First-principles data

crystal, symmetry, case, method, remark, result
zinc-blende GeSi, F-43m, Pt on Si's site, r2SCAN, -, "Q_Bader(Pt), q = +1 -0.73 e; Q_Bader(Pt), q = 0 -0.79 e; Q_Bader(Pt), q = -1 -0.87 e"
B-Ta2O5, C2/c, Pt on Ta's site, r2SCAN, -, "Q_Bader(Pt), q = -3 1.11 e"
aluminium nitride, -, platinum in an interstitial position, r2SCAN, -, "Q_Bader(Pt), q = +4 0.64 e; Q_Bader(Pt), q = +3 0.36 e; Q_Bader(Pt), q = +1 -0.35 e; Q_Bader(Pt), q = 0 -0.75 e; Q_Bader(Pt), q = -2 -2.01 e"
zirconium(IV) oxide, "P42/nmc, tetragonal", platinum atom occupying a zirconium lattice site, r2SCAN, this charge state isn't settled, "Q_Bader(Pt), q = +6 2.13 e"
4H-carborundum, -, platinum in an interstitial position, r2SCAN, -, "Q_Bader(Pt), q = +2 -0.78 e; Q_Bader(Pt), q = +1 -1.01 e; Q_Bader(Pt), q = 0 -1.03 e"
2H-MoS2, P63/mmc, Pt on Mo's site, r²SCAN+rVV10, -, "Q_Bader(Pt), q = +1 0.22 e; Q_Bader(Pt), q = -1 0.23 e; Q_Bader(Pt), q = -2 0.23 e"
α-quartz silicon(IV) oxide, "P3221, trigonal", platinum atom occupying a silicon lattice site, r2SCAN, -, "Q_Bader(Pt), q = +2 1.86 e; Q_Bader(Pt), q = 0 1.51 e; Q_Bader(Pt), q = -1 1.25 e; Q_Bader(Pt), q = -2 0.85 e; Q_Bader(Pt), q = -4 -0.11 e"
h-boron nitride, "P63/mmc, hexagonal", platinum atom occupying a boron lattice site, r²SCAN+rVV10, -, "Q_Bader(Pt), q = +1 1.02 e; Q_Bader(Pt), q = 0 0.81 e; Q_Bader(Pt), q = -1 0.55 e; Q_Bader(Pt), q = -2 0.33 e; Q_Bader(Pt), q = -3 0.07 e"